Computed values

Crystal  Case  Theory  Remark  Lowest E$_{m}$ for one H jump from metal to metal, charge +1 [eV]  Minimum barrier for a single hop converting M–H to hydroxyl, q = +1 [eV]
hydrogen–vacancy complex (one H in V_O) in amorphous InGaZnO$_{4}$ quenched at a rate of 3 K ps⁻¹  averaged across sites  DFT-r2SCAN  a learned potential made the glass; not checked against measurements; in r2SCAN it would probably ionise first at some sites  1.68  1.29